Calculated properties

| formula | symmetry | system | experimental value | theory | remark | result |
|---|---|---|---|---|---|---|
| CuPt-ordered In₀.₅Ga₀.₅Sb | R3m | - | In0.5Ga0.5Sb (alloy, F-43m): band gap = 0.34 eV | PBE+D3(BJ) | - | computed band gap 0.00 eV |
| In₂GaSe₄ | - | 2D form | - | PBE+D3(BJ) | - | density of states within about 0.2 eV of the Fermi level 0.439 states/eV per atom |
| HfTiWMoSi₄ | Pm | m/n superlattice, m = 2, n = 2 | - | DFT-PBEsol | - | mean distance from Ti to its 12 nearest neighbours 2.780 Å; mean distance from Hf to its 12 nearest neighbours 2.835 Å |
| In₃GaAl₂Sb₃As₃ | Pmm2 | m/n superlattice, m = 1, n = 1 | - | DFT (r2SCAN) | doubtful: it includes the strain energy of another functional's geometry | formation energy -0.32 eV per atom |
| SbAsS₂I₂ | Pmc2₁ | m/n superlattice, m = 4, n = 4 | - | PBE+D3(BJ) | doubtful | hole mass (harmonic mean over directions) 1.137 m_e |
| Mo₂Ni₂Cu₂AlIr | Pmmm | m/n superlattice, m = 2, n = 2 | - | DFT-PBEsol | - | mean distance from Ir to its 12 nearest neighbours 2.621 Å |
| Cd₂ZnHgS₂Se₂ | Pm | m/n superlattice, m = 2, n = 2 | - | DFT-PBE | - | mean distance from Hg to its 4 nearest neighbours 2.650 Å; mean distance from Zn to its 4 nearest neighbours 2.454 Å |
| MnFeCo | I4mm | - | - | DFT-PBEsol | - | magnetic moment 1.97 μB per atom |